Simulation summary

At the LDA level, TiNbF6 in Fm-3m (remark: doubtful) shows a largest single-site spin moment (m_max) of 1.236 Bohr magnetons.
At the r²SCAN+rVV10 level, MnN2Se2 in P-3m1 (+3% biaxial strain in the (0001) plane, other dimensions held) shows a largest single-site spin moment (m_max) of 3.427 Bohr magnetons, an elastic strain energy of 7.247 meV/atom and a direction-averaged in-plane stress σip (positive for tension) of 2.063 GPa.
At the DD-r²SCANH level, Ca2MnO3 in Immm shows a largest single-site spin moment (m_max) of 4.582 Bohr magnetons.
According to PBEsol, UPt2P2 in P4/nmm has a largest single-site spin moment (m_max) of 2.159 Bohr magnetons.
At the HSEsol level, C10H22MnN4O16P4 in P-1 (at 2.5 GPa) shows a largest single-site spin moment (m_max) of 4.394 Bohr magnetons.
At the HISS level, BaNpO3 in Pm-3m shows a largest single-site spin moment (m_max) of 2.608 Bohr magnetons.
According to PBEsol, tetragonal lanthanum molybdenum oxide LaMoO₄ in I4₁/a, No. 88 has a largest single-site spin moment (m_max) of 0.410 Bohr magnetons.
According to HSE06, tetragonal intermetallic NdCuSn₃ in I4mm, No. 107 (remark: not the ground state) has a largest single-site spin moment (m_max) of 3.187 Bohr magnetons.
According to EV93, rhombohedral sodium terbium selenide NaTbSe₂ in R3̄m, No. 166 (-1.5% isotropic strain within the (112̄0) plane) has a largest single-site spin moment (m_max) of 5.757 Bohr magnetons.
According to HSE06, rhombohedral platinum nickel fluoride PtNiF₂ in R3̄m, No. 166 has a largest single-site spin moment (m_max) of 1.733 Bohr magnetons.
At the rVV10 level, monoclinic cobalt platinum bromide CoPtBr₆ in C2/m, No. 12 (FM ordering) shows a largest single-site spin moment (m_max) of 2.431 Bohr magnetons.
According to PBEsol, rhombohedral ruthenium silver fluoride RuAgF₆ in R3̄, No. 148 (under uniaxial strain of -1.2% in the [0001] direction) has a largest single-site spin moment (m_max) of 1.972 Bohr magnetons, an elastic strain energy of 0.140 meV/atom and a tension-positive uniaxial stress of -0.203 GPa.
According to vdW-DF-cx, tetragonal intermetallic TiMn₂Pt in P4/mmm, No. 123 (magnetic moments in a 90° spiral) has a largest single-site spin moment (m_max) of 2.068 Bohr magnetons and an energy relative to the ferromagnetically initialized state of 4.148 meV per Mn atom.
According to HSE06, monoclinic GaIrCaSrO₆ in Cm, No. 8 (under uniaxial strain of -2% in the [001] direction) has a largest single-site spin moment (m_max) of 1.215 Bohr magnetons.
According to PBEsol, orthorhombic potassium palladium cobalt sulfide K₂Pd₂CoS₄ in Fmmm, No. 69 (alternating spin-up and spin-down (010) planes) has a largest single-site spin moment (m_max) of 0.919 Bohr magnetons and an energy relative to the ferromagnetically initialized state of 9.03 meV per Co atom.
At the OFR2 level, trigonal Gd₂CN₂O₂ in P3̄m1, No. 164 shows a largest single-site spin moment (m_max) of 6.646 Bohr magnetons.